Computed values

- rock salt YN: r2SCAN highest mode slope 4.0 cm-1/GPa, highest mode Gruneisen parameter 3.56, least Gruneisen parameter of modes from 50 cm-1 3.56, bulk modulus 170 GPa
- Sc5GeS4 [I4/m]: r2SCAN phonon energy below which half of the resistivity at 77 K lies 20 meV